Calculated properties

| formula | system | method | remark | activation energy for permeation, from the gas phase to the top of the easiest path through the glass [eV] | E$_{a}$ for diffusion (highest transition state on the easiest route through the glass vs. the most stable site) [eV] | ZPE correction to the activation energy of permeation [eV] |
|---|---|---|---|---|---|---|
| amorphous SiO2 of ordinary density, built by bond switching | one CO molecule, at one cell's bottleneck, in a ring of 7 Si and 7 O atoms, centred 2.18 Å from the nearest atom of the undisturbed glass, closest contact C to O 2.46 Å | r²SCAN+rVV10 | not checked against measurements; the glass is a bond-switching model | 0.92 | 1.24 | 0.06 |